Simulation summary

Crystal & Symmetry & System & Functional & Remark & Result \\
\hline
Ti$_2$ON$_2$ & P1, triclinic & - & derived from a search for surface states (r2SCAN) & may differ on a face or cut of like energy; a learned potential puts a cut that couldn't be used 0.44 J/m² lower & fraction of the bulk semilocal band gap retained at the surface 48 % \\
Al2GeO5 & Pnnm & interstitial Mn & DFT (r2SCAN) & with the framework broken & E$_b$ of one added Mn atom -1.40 eV \\